Calculated properties

Compound  System  Theory  Remark  Result
a 6-atom Al cluster on bare GaAs(110)  lowest form found, unreacted with the surface  HSE06+D3(BJ)//r2SCAN+rVV10  the same calculation in r2SCAN+rVV10 missed its lab check; the flat form isn't level  cluster binding energy per atom vs. separated adatoms on the surface (positive = bound) 0.81 eV; E_bind per atom, free-atom reference (positive = stable) 3.11 eV; ΔE of fission into supported clusters of size 4 and 2 1.39 eV
adsorbed Ir cluster of size n = 3 on Al(111)  lowest-energy configuration found, surface reaction allowed  RPBE  the same calculation in r2SCAN+rVV10 missed its lab check; may include a change of the surface itself; it reacts with the surface, and a lower structure may well be missing  cluster binding energy per atom vs. separated adatoms on the surface (positive = bound) 1.47 eV; energy per metal atom referenced to the bulk phase of the metal -1.17 eV; E_bind per atom, free-atom reference (positive = stable) 7.70 eV
a 2-atom Sn cluster on bare AlN(10-10)  lowest form found, unreacted with the surface  HSE06+D3(BJ)//r2SCAN+rVV10  the same calculation in r2SCAN+rVV10 missed its lab check  cluster binding energy per atom vs. separated adatoms on the surface (positive = bound) 0.32 eV; adatom detachment energy (one atom, final state an isolated adatom) 0.65 eV; E_bind per atom, free-atom reference (positive = stable) 3.24 eV
supported Co4 cluster on CH3-modified SiO2(101) (α-cristobalite phase, Si-CH3 density 4.9 nm⁻²)  best structure from the search, no reaction with the substrate  r2SCAN+rVV10  this method missed its lab check; rests on an intact structure that is metastable against reacting with the surface  cluster binding energy per atom vs. separated adatoms on the surface (positive = bound) 1.53 eV; E_bind per atom, free-atom reference (positive = stable) 2.08 eV; ΔE of fission into supported clusters of size 2 and 2 2.40 eV
a 2-atom Mo cluster on bare bixbyite In2O3(111)  lowest form found, including any reaction with the surface  HSE06+D3(BJ)//r2SCAN+rVV10  the same calculation in r2SCAN+rVV10 missed its lab check; it reacts with the surface, and a lower structure may well be missing  cluster binding energy per atom vs. separated adatoms on the surface (positive = bound) 0.74 eV; E_bind per atom, free-atom reference (positive = stable) 4.52 eV
a 4-atom In cluster on TiN(111), with a full layer of O in the places of the next N  lowest form found, unreacted with the surface  GGA-PBEsol  the same calculation in r2SCAN+rVV10 missed its lab check; an idealized termination  cluster binding energy per atom vs. separated adatoms on the surface (positive = bound) -0.26 eV; adatom detachment energy (one atom, final state an isolated adatom) -0.47 eV; E_bind per atom, free-atom reference (positive = stable) 2.48 eV; ΔE of fission into supported clusters of size 2 and 2 -0.52 eV
2-atom Pt cluster on hydroxylated α-Al2O3(0001), with 15.3 bridging OH per nm²  best structure from the search, no reaction with the substrate  HSE06+D3(BJ)//r2SCAN+rVV10  the same calculation in r2SCAN+rVV10 missed its lab check  cluster binding energy per atom vs. separated adatoms on the surface (positive = bound) 0.67 eV; adatom detachment energy (one atom, final state an isolated adatom) 1.35 eV; E_bind per atom, free-atom reference (positive = stable) 2.46 eV
2-atom iridium nucleus on clean WC(0001) (W-terminated)  best structure from the search, no reaction with the substrate  r2SCAN+rVV10  this method missed its lab check  cluster binding energy per atom vs. separated adatoms on the surface (positive = bound) 0.01 eV; adatom detachment energy (one atom, final state an isolated adatom) 0.03 eV; energy per metal atom referenced to the bulk phase of the metal 0.23 eV; E_bind per atom, free-atom reference (positive = stable) 7.35 eV
Ta_4 on clean Si(100)-p(2×2) with buckled dimers  best structure from the search, no reaction with the substrate  rev-vdW-DF2  the same calculation in r2SCAN+rVV10 missed its lab check; may include a change of the surface itself; an atom lies within the surface; the flat form isn't level  cluster binding energy per atom vs. separated adatoms on the surface (positive = bound) 0.55 eV
2-atom tantalum nucleus on the clean MgO(100) surface  best structure from the search, no reaction with the substrate  HSE06+D3(BJ)//r2SCAN+rVV10  the same calculation in r2SCAN+rVV10 missed its lab check  cluster binding energy per atom vs. separated adatoms on the surface (positive = bound) 1.74 eV; adatom detachment energy (one atom, final state an isolated adatom) 3.47 eV; E_bind per atom, free-atom reference (positive = stable) 3.85 eV
cluster of 3 Pt atoms on a MoS2 monolayer  best structure from the search, no reaction with the substrate  GGA-PBEsol  the same calculation in r2SCAN+rVV10 missed its lab check  cluster binding energy per atom vs. separated adatoms on the surface (positive = bound) 0.38 eV; adatom detachment energy (one atom, final state an isolated adatom) 0.83 eV; energy per metal atom referenced to the bulk phase of the metal 2.42 eV
a 4-atom Mo cluster on monolayer 1T-SnS2  lowest form found, unreacted with the surface  GGA-PBEsol  the same calculation in r2SCAN+rVV10 missed its lab check; rests on an intact structure that is metastable against reacting with the surface; a cluster reacted with the surface in this method; the flat form isn't level  cluster binding energy per atom vs. separated adatoms on the surface (positive = bound) 0.36 eV; adatom detachment energy (one atom, final state an isolated adatom) 2.03 eV; energy per metal atom referenced to the bulk phase of the metal 1.75 eV; E_bind per atom, free-atom reference (positive = stable) 5.37 eV
Ag_6/ZnO(10-10) (wurtzite, bare surface)  best structure from the search, no reaction with the substrate  HSE06+D3(BJ)//r2SCAN+rVV10  the same calculation in r2SCAN+rVV10 missed its lab check  cluster binding energy per atom vs. separated adatoms on the surface (positive = bound) 0.91 eV; E_bind per atom, free-atom reference (positive = stable) 2.04 eV; ΔE of fission into supported clusters of size 4 and 2 0.49 eV
adsorbed Ag cluster of size n = 2 on W(110)  best structure from the search, no reaction with the substrate  RPBE  the same calculation in r2SCAN+rVV10 missed its lab check  cluster binding energy per atom vs. separated adatoms on the surface (positive = bound) 0.01 eV; adatom detachment energy (one atom, final state an isolated adatom) 0.03 eV; energy per metal atom referenced to the bulk phase of the metal -0.31 eV; E_bind per atom, free-atom reference (positive = stable) 2.33 eV
adsorbed Pd cluster of size n = 4 on Mo(110)  best structure from the search, no reaction with the substrate  RPBE  the same calculation in r2SCAN+rVV10 missed its lab check  cluster binding energy per atom vs. separated adatoms on the surface (positive = bound) 0.05 eV; adatom detachment energy (one atom, final state an isolated adatom) 0.09 eV; E_bind per atom, free-atom reference (positive = stable) 3.82 eV; ΔE of fission into supported clusters of size 2 and 2 0.14 eV
clean Ta-terminated θ-TaN(0001) surface with an adsorbed W_6 cluster  best structure from the search, no reaction with the substrate  GGA-PBEsol  the same calculation in r2SCAN+rVV10 missed its lab check; a larger cell may hold a lower, longer shape  cluster binding energy per atom vs. separated adatoms on the surface (positive = bound) 0.82 eV; adatom detachment energy (one atom, final state an isolated adatom) 1.03 eV; energy per metal atom referenced to the bulk phase of the metal 1.15 eV; E_bind per atom, free-atom reference (positive = stable) 7.99 eV; ΔE of fission into supported clusters of size 4 and 2 0.67 eV; ΔE of fission into supported clusters of size 3 and 3 1.38 eV